With PBEsol on HSE06 geometries, we obtain for Be on Ga's site next to F on O's site in β-Ga2O3 in C2/m (charge +1, spin 1/2, on the Ga site with 4 O at a mean 1.84 Å and the O site with 3 Ga at a mean 1.91 Å, about C1 symmetry, nucleus: Be with 3 O at 1.59 to 1.74 Å and 1 F at 1.71 Å, part of the defect, 1.74 Å from the atom with the most spin) an isotropic ⁹Be HFCC a<sub>iso</sub> of 1.76 MHz, a dipolar hyperfine coupling constant T of ⁹Be (A∥ = a<sub>iso</sub> + 2T) of -0.88 MHz, a ⁹Be quadrupole coupling constant of -0.82 MHz and a Voronoi spin population of the atom of -0.004 electrons.
With PBEsol on HSE06 geometries, we obtain for the carbon-beryllium pair (C<sub>B</sub>–Be<sub>B</sub>) in hexagonal BN (at the measured lattice, charge -1, spin 1/2, about Cs symmetry, nucleus: Be with 3 N at 1.55 to 1.56 Å, part of the defect, 2.53 Å from the atom with the most spin) an isotropic ⁹Be HFCC a<sub>iso</sub> of 0.00 MHz, a dipolar hyperfine coupling constant T of ⁹Be (A∥ = a<sub>iso</sub> + 2T) of -0.19 MHz, a ⁹Be quadrupole coupling constant of 2.34 MHz and a Voronoi spin population of the atom of 0.012 electrons.